DFT results

At the TASK on r2SCAN geometries level, iodine-doped cubic ZnS (space group F-43m), 3.12% S-site substitution, 8.0×10²⁰ cm⁻³ (neutral dopants in a periodic supercell, undoped r2SCAN lattice parameters, without SOC) (remark: not checked against measurements) shows a dopant scattering potential for electrons (rms matrix element times cell volume, between states 0.58 Å⁻¹ apart and 1.17 eV from the band edge) of 110 eV Å³.
According to TASK on r2SCAN geometries, diamond (Fd-3m structure) in which silicon substitutes for 0.781% of the carbon atoms (1.4×10²¹ impurities per cubic centimeter) (neutral dopants in a periodic supercell, undoped r2SCAN lattice parameters, without SOC) (remark: not checked against measurements) has a dopant scattering potential for electrons (rms matrix element times cell volume, between states 0.88 Å⁻¹ apart and 0.00 eV from the band edge) of 22 eV Å³.